Calculated properties

Compound  Space group  System  Theory  Remark  Isotropic ²⁹Si hyperfine parameter A_iso [MHz]  Silicon-29 dipolar hyperfine coupling constant (A∥ − A_iso)/2 [MHz]
4H-SiC  -  B-for-C substitution neighboring a P-for-Si substitution, 4H polytype, charge +1, spin 1/2, on the quasi-cubic site of C and the quasi-cubic site of Si, about C1 symmetry, nucleus: Si with 4 C at 1.88 to 1.91 Å, 4.78 Å from the atom with the most spin, mean of 2 alike  DFT-HSE06  rough, as it's sensitive to the k-mesh; the isotropic part lacks core polarization  10.7  -3.48
Si  -  Sn on a lattice site neighboring a Cr interstitial defect, charge +1, spin 5/2, about C2v symmetry, nucleus: Si with 4 Si at 2.32 to 2.36 Å, 4.83 Å from the atom with the most spin, mean of 2 alike  r²SCAN on HSE06 geometries  the isotropic part lacks core polarization  -4.38  -0.33
beta-Si3N4  -  C-for-N substitution neighboring a Si antisite on the N site, charge -1, spin 1/2, on the N site with 3 Si at a mean 1.73 Å and the N site with 3 Si at a mean 1.73 Å, about C1 symmetry, nucleus: Si with 4 N at 1.69 to 1.73 Å, 2.99 Å from the atom with the most spin  PBEsol on HSE06 geometries  this charge is never the stable one; the isotropic part lacks core polarization  -57.6  -1.88
HfSiO4  I41/amd  Ti on Hf's site next to a vacancy of O, charge +1, spin 1/2, about Cs symmetry, nucleus: Si with 4 O at 1.62 to 1.63 Å, 3.46 Å from the atom with the most spin  PBEsol on HSE06 geometries  the isotropic part lacks core polarization  -7.54  -0.70